Computed values

Task: estimate the r²SCAN+D3(BJ) result for monoclinic O4ScV (P2/c) (P = 3 GPa).
Answer: orientationally averaged electronic relative permittivity ε_r,∞ 6.077 and directionally averaged long-wavelength refractive index 2.465

Q: What does DFT-r2SCAN give for triclinic O12Pb5Sn3 (P1) ((001) plane strained biaxially by +0.5%) (remark: doubtful)?
A: The orientationally averaged electronic relative permittivity ε_r,∞ is 6.291 and the directionally averaged long-wavelength refractive index is 2.508.

Q: What does DFT-r2SCAN give for orthorhombic Ag2Cl3In (Immm)?
A: The orientationally averaged electronic relative permittivity ε_r,∞ is 4.576 and the directionally averaged long-wavelength refractive index is 2.139.

Q: What does DFT-PBEsol give for triclinic C2CaN2SSe (P-1) (remark: doubtful: it relaxed to a cell whose proportions differ from the given one's by over 8%)?
A: The orientationally averaged electronic relative permittivity ε_r,∞ is 4.075 and the directionally averaged long-wavelength refractive index is 2.019.

Q: What does DFT-PBEsol give for monoclinic InLi2Na3O4 (C2)?
A: The orientationally averaged electronic relative permittivity ε_r,∞ is 3.501 and the directionally averaged long-wavelength refractive index is 1.871.

Task: estimate the r²SCAN+D3(BJ)-ATM result for Ca3PF3 (P21/m) (remark: doubtful).
Answer: orientationally averaged electronic relative permittivity ε_r,∞ 3.703 and directionally averaged long-wavelength refractive index 1.924

Q: What does DFT-PBEsol give for monoclinic Sc2Se7Si2 (C2/m) (remark: doubtful)?
A: The orientationally averaged electronic relative permittivity ε_r,∞ is 10.60 and the directionally averaged long-wavelength refractive index is 3.256.

Task: estimate the DFT-PBEsol result for LiCd2InSe2S2 (Fmm2) (remark: doubtful).
Answer: orientationally averaged electronic relative permittivity ε_r,∞ 6.228 and directionally averaged long-wavelength refractive index 2.496

Task: estimate the DFT-PBEsol result for tetragonal CdCu2S4Ti (I-42m) (-0.5% strain applied along the [100] axis) (remark: doubtful).
Answer: orientationally averaged electronic relative permittivity ε_r,∞ 11.17 and directionally averaged long-wavelength refractive index 3.343

Task: estimate the DFT-PBEsol result for tetragonal Cd2P4SiSn (I-4) ((110) plane strained biaxially by +2.4%) (remark: doubtful).
Answer: orientationally averaged electronic relative permittivity ε_r,∞ 12.35 and directionally averaged long-wavelength refractive index 3.514

Task: estimate the DFT-PBEsol result for triclinic BePSb3Si2Zn (P1) (remark: doubtful).
Answer: orientationally averaged electronic relative permittivity ε_r,∞ 14.61 and directionally averaged long-wavelength refractive index 3.822

Q: What does DFT (LDA) give for rhombohedral F6HgSi (R-3)?
A: The orientationally averaged electronic relative permittivity ε_r,∞ is 2.559, the directionally averaged long-wavelength refractive index is 1.600 and the optical anisotropy Δn (n_e − n_o) is 0.019.

Q: What does AK13 give for tetragonal O5PSb (P4/nmm)?
A: The orientationally averaged electronic relative permittivity ε_r,∞ is 3.187, the directionally averaged long-wavelength refractive index is 1.785 and the optical anisotropy Δn (n_e − n_o) is -0.012.

Q: What does r²SCAN+D3(BJ)-ATM give for monoclinic HfMg3N6Zr2 (C2/m)?
A: The orientationally averaged electronic relative permittivity ε_r,∞ is 7.527 and the directionally averaged long-wavelength refractive index is 2.744.

Q: What does DFT-r2SCAN give for KAl2BiO6 (R3) (at 8 GPa) (remark: doubtful)?
A: The orientationally averaged electronic relative permittivity ε_r,∞ is 5.290 and the directionally averaged long-wavelength refractive index is 2.300.

Q: What does DFT-r2SCAN give for orthorhombic Bi4CaK2Rb2Sr3 (Fmm2) (remark: doubtful)?
A: The orientationally averaged electronic relative permittivity ε_r,∞ is 6.111 and the directionally averaged long-wavelength refractive index is 2.472.

Q: What does DFT-r2SCAN give for tetragonal Al4Sb5Sc (I-4)?
A: The orientationally averaged electronic relative permittivity ε_r,∞ is 10.24 and the directionally averaged long-wavelength refractive index is 3.199.

Task: estimate the DFT-PBEsol result for trigonal BaBiGa (P3m1) (remark: doubtful).
Answer: orientationally averaged electronic relative permittivity ε_r,∞ 31.92 and directionally averaged long-wavelength refractive index 5.650

Task: estimate the BLYP result for tetragonal CdGa2Se4 (P-42m) (remark: doubtful).
Answer: orientationally averaged electronic relative permittivity ε_r,∞ 7.423 and directionally averaged long-wavelength refractive index 2.724
Experiment gives CdGa2Se4 (I-4) an electronic permittivity of 6.7 (in the basal plane).

Task: estimate the DFT-PBEsol result for Rb2K3LiO2Te (Pmm2) (remark: doubtful).
Answer: orientationally averaged electronic relative permittivity ε_r,∞ 3.481 and directionally averaged long-wavelength refractive index 1.866

Task: estimate the DFT-PBEsol result for monoclinic AsPSiZn (Cc) (remark: doubtful).
Answer: orientationally averaged electronic relative permittivity ε_r,∞ 11.84 and directionally averaged long-wavelength refractive index 3.441

Task: estimate the EV93 result for RbC2N2Br (C2/m) (-1.5% biaxial strain in the (001) plane).
Answer: orientationally averaged electronic relative permittivity ε_r,∞ 2.239 and directionally averaged long-wavelength refractive index 1.496

Q: What does r²SCAN+D3(BJ) give for Zn2PN3 (Cmc21)?
A: The orientationally averaged electronic relative permittivity ε_r,∞ is 5.020 and the directionally averaged long-wavelength refractive index is 2.240.

Task: estimate the DFT-PBEsol result for K2PI5 (I4mm).
Answer: orientationally averaged electronic relative permittivity ε_r,∞ 5.007, directionally averaged long-wavelength refractive index 2.238 and optical anisotropy Δn (n_e − n_o) -0.355